Ba$_5$Bi$_2$ intermetallic (space group C2/c, #15) by r2SCAN+rVV10 shifted to the HSE06 gap → n at 589 nm along the indicatrix axis 24° from the crystallographic c axis 3.01, index of refraction along b at a wavelength of 589 nm 3.09, refractive index at 589 nm in a direction 16° from the a axis 3.48
Fr2HfS3 (space group Cmcm) by r2SCAN+rVV10 shifted to the HSE06 gap → n (E ∥ a, λ = 589 nm) 2.14, index of refraction along b at a wavelength of 589 nm 2.17, n$_c$(589 nm) 2.31
CsBe2SbBr8 (space group R-3) by r2SCAN+rVV10 shifted to the HSE06 gap → n(E ⊥ c) at 589 nm 2.19, n$_c$(589 nm) 2.22
thallium iron gold bromide TlFe$_2$AuBr$_8$ (space group P-1, #2) by r2SCAN+U+rVV10 shifted to the HSE06 gap → refractive index at 589 nm in a direction 37° from the a axis 2.15, n at 589 nm along the indicatrix axis 43° from the crystallographic c axis 2.26, refractive index n at 54° from [010] (λ = 589 nm) 2.38
C$_{22}$H$_{30}$O$_6$S$_2$ (space group P-1, #2) by r2SCAN+rVV10 shifted to the HSE06 gap → n at 589 nm along the indicatrix axis 39° from the crystallographic c axis 1.61, refractive index at 589 nm in a direction 41° from the a axis 1.82, refractive index n at 15° from [010] (λ = 589 nm) 2.14
MnSn3(PO4)4 (space group Pm) by r2SCAN+U shifted to the HSE06 gap → refractive index at 589 nm in a direction 37° from the a axis 1.81, n at 589 nm along the indicatrix axis 37° from the crystallographic c axis 1.83, index of refraction along b at a wavelength of 589 nm 1.86
Rb2NaNbOF5 (space group I4mm) by r2SCAN shifted to the HSE06 gap → n(E ⊥ c) at 589 nm 1.51, n$_c$(589 nm) 1.62
potassium bismuth tin selenide K$_2$Bi$_2$SnSe$_6$ (space group P-31m, #162) by r2SCAN+rVV10 shifted to the HSE06 gap → n(E ⊥ c) at 589 nm 3.65, n$_c$(589 nm) 2.92
triclinic RaMnP2O7 (space group P-1) by r2SCAN+U shifted to the HSE06 gap → refractive index n at 23° from [010] (λ = 589 nm) 1.68, n at 589 nm along the indicatrix axis 12° from the crystallographic c axis 1.69, refractive index at 589 nm in a direction 30° from the a axis 1.70
KHo(SO$_4$)$_2$·H$_2$O (space group P2$_1$/c, #14) by r2SCAN shifted to the HSE06 gap → index of refraction along b at a wavelength of 589 nm 1.60, refractive index at 589 nm in a direction 41° from the a axis 1.61, n at 589 nm along the indicatrix axis 11° from the crystallographic c axis 1.62; vs observed: refractive index 1.579 (single crystal, at 488 nm, middle principal value, 298 K)
lithium gallium chromium oxide LiGaCrO$_4$ (space group C2/c, #15) by r2SCAN+U shifted to the HSE06 gap → n at 589 nm along the indicatrix axis 55° from the crystallographic c axis 2.16, refractive index at 589 nm in a direction 11° from the a axis 2.49, index of refraction along b at a wavelength of 589 nm 2.51
La2CuInS5 (space group Pnma) by r2SCAN shifted to the HSE06 gap → n (E ∥ a, λ = 589 nm) 3.25, index of refraction along b at a wavelength of 589 nm 3.00, n$_c$(589 nm) 3.13
cesium tantalum molybdenum oxide CsTaMoO$_6$ (space group Imma, #74) by r2SCAN shifted to the HSE06 gap → n (E ∥ a, λ = 589 nm) 2.43, index of refraction along b at a wavelength of 589 nm 2.37, n$_c$(589 nm) 2.41
MgZn2-type Be$_2$Cr by r2SCAN shifted to the HSE06 gap → n(E ⊥ c) at 589 nm 4.36, n$_c$(589 nm) 6.01
RaSr2S3 (space group P-3m1) by r2SCAN+rVV10 shifted to the HSE06 gap → n(E ⊥ c) at 589 nm 2.17, n$_c$(589 nm) 2.18
C$_{12}$H$_{16}$Cl$_2$MnN$_2$O$_3$ (space group P-1, #2) by r2SCAN+rVV10 shifted to the HSE06 gap → n at 589 nm along the indicatrix axis 49° from the crystallographic c axis 1.59, refractive index at 589 nm in a direction 39° from the a axis 1.72, n at 589 nm along the indicatrix axis 41° from the crystallographic c axis 1.76
TlAgCeBr6 (space group P-31c) by r2SCAN+rVV10 shifted to the HSE06 gap → n(E ⊥ c) at 589 nm 1.92, n$_c$(589 nm) 1.97
manganese tin chloride Mn$_2$SnCl$_6$ (space group P-31m, #162) by r2SCAN+U+rVV10 shifted to the HSE06 gap → n(E ⊥ c) at 589 nm 2.06, n$_c$(589 nm) 2.07
C$_{13}$H$_{13}$ClFNO$_6$ (space group P2$_1$, #4) by r2SCAN+rVV10 shifted to the HSE06 gap → index of refraction along b at a wavelength of 589 nm 1.57, refractive index at 589 nm in a direction 33° from the a axis 1.74, n at 589 nm along the indicatrix axis 11° from the crystallographic c axis 1.78
rubidium osmium oxide Rb$_3$OsO$_5$ (space group Cmcm, #63) by r2SCAN shifted to the HSE06 gap → n (E ∥ a, λ = 589 nm) 2.21, index of refraction along b at a wavelength of 589 nm 1.85, n$_c$(589 nm) 1.82
rubidium lithium yttrium antimonide Rb$_2$LiYSb$_2$ (space group Ibam, #72) by r2SCAN+rVV10 shifted to the HSE06 gap → n (E ∥ a, λ = 589 nm) 3.11, index of refraction along b at a wavelength of 589 nm 2.87, n$_c$(589 nm) 3.75
K2AsBr5 (space group I4mm) by r2SCAN+rVV10 shifted to the HSE06 gap → n(E ⊥ c) at 589 nm 2.19, n$_c$(589 nm) 1.87
ZrPbSiO$_5$ (space group C2/c, #15) by r2SCAN shifted to the HSE06 gap+SOC → refractive index at 589 nm in a direction 5° from the a axis 2.05, n (λ = 589 nm, E nearly ⊥ ab) 2.08, index of refraction along b at a wavelength of 589 nm 2.12
silver bismuth telluride AgBiTe$_2$ (space group Pnma, #62) by r2SCAN+rVV10 shifted to the HSE06 gap → n (E ∥ a, λ = 589 nm) 5.28, index of refraction along b at a wavelength of 589 nm 5.51, n$_c$(589 nm) 5.68